Calculated properties

Ti2MoFe (space group P2/m) was studied in MACE-MPA-0 (machine-learned potential), where its E<sub>form</sub> equals -0.08 eV per atom.

Within GGA-PBE, tetragonal ordered NiGe<sub>0.4</sub>Si<sub>0.6</sub> (space group P4/mmm, No. 123) (remark: doubtful: it includes the strain energy of another functional's geometry) is found to have an E<sub>form</sub> of -0.21 eV per atom.

Within GGA-PBE, trigonal MgCd<sub>2</sub>Zn<sub>3</sub>O<sub>6</sub> (space group P3m1, No. 156) is found to have an E<sub>form</sub> of -1.46 eV per atom.

Within DFT-LDA, Ta2NbN3 (space group P-62m) (remark: doubtful: it includes the strain energy of another functional's geometry) is found to have an E<sub>form</sub> of -1.62 eV per atom.

monoclinic SnWO<sub>5</sub> (space group Pm, No. 6) was studied in GGA-PBE (remark: doubtful: it includes the strain energy of another functional's geometry), where its E<sub>form</sub> equals -1.69 eV per atom.

Within GGA-PBEsol, hexagonal TaSiC<sub>2</sub> (space group P6<sub>3</sub>mc, No. 186) (remark: doubtful: it includes the strain energy of another functional's geometry) is found to have an E<sub>form</sub> of 0.08 eV per atom.

orthorhombic HfGeO<sub>4</sub> (space group Cmmm, No. 65) was studied in MACE-MPA-0+D3(BJ) (machine-learned potential), where its E<sub>form</sub> equals -2.75 eV per atom.

Within r²SCAN, rhombohedral AgCuBr<sub>2</sub> (space group R-3m, No. 166) (remark: doubtful: it includes the strain energy of another functional's geometry) is found to have an E<sub>form</sub> of -0.39 eV per atom.